| Crystal | System | Method | Remark | Result |
|---|---|---|---|---|
| bilayer of a-Al2O3 on top of a-InGaZnO4 | O atom (bonded to 2 Ga at 1.78 to 1.93 Å and 1 Al at 1.92 Å; 2.7 Å from the defect's centre; 0.7 Å into the amorphous InGaZnO4 from the interface) at an O vacancy with added F (charge +1; 2.3 Å into the amorphous InGaZnO4 from the interface) in a stack | PBEsol ΔSCF on HSE06 geometries | atoms' shifts narrowly missed their lab check; one small model of the interface | core-level O 1s binding-energy shift (relative to the same atom without the defect) 0.87 eV; initial-state part of the O 1s shift (relative to the same atom without the defect) 0.79 eV; final-state (screening) part of the O 1s shift (relative to the same atom without the defect) 0.08 eV |
| BCl3* dissociation to BCl2* + Cl* on B/Mo(321) with 23.4 B atoms/nm² | 1.11 nm² surface supercell | harmonic transition-state theory on RPBE//rev-vdW-DF2 | the surface itself rearranges; the layer rearranges into a lower form than its reference; the layer has a lower arrangement that the search missed; the saddle has no imaginary mode on a rigid slab; counts from the reactant's rearranged layer | log10 of the backward rate constant in s⁻¹ (300 °C, per site at unit coverages) 7.1 |
| RuAl (CsCl prototype), Σ3 (111)[1-10] symmetric tilt grain boundary, P on Al site | solute coverage of one atom per 0.62 nm² | RPBE | not checked against measurements | segregation energy from a substitutional site in bulk RuAl (negative if bound) (most stable site) -0.13 eV |
| amorphous In-Ga-Zn-O (In:Ga:Zn = 1:1:4) | Zn atom (bonded to 4 O; 3.91 Å from the defect) at an O vacancy (charge 0; the missing O was bonded to 1 In and 3 Zn; nearest metals Zn at 1.5 Å, Zn at 1.7 Å, Zn at 1.8 Å, In at 2.3 Å and Zn at 3.3 Å) | HSE06 on r2SCAN geometries | such values missed their lab check; a learned potential made the glass | quadrupole coupling C_Q of ⁶⁷Zn 13.1 MHz |